According to PBEsol ΔSCF on r2SCAN+rVV10 geometries, an F atom (bonded to 2 Ti of the surface) of reacted HF (split into F (on Ti) and H (on O)) on (001)-oriented anatase TiO2 after surface hydroxylation (4.7 × 10¹⁴ terminal OH groups/cm²) (adsorption density 0.78 nm⁻²) (remark: not checked against measurements; the real surface's full reconstruction is left out; other products may be lower) has a F 1s BE shift (reference: F attached to H in HF vapor) of -5.19 eV.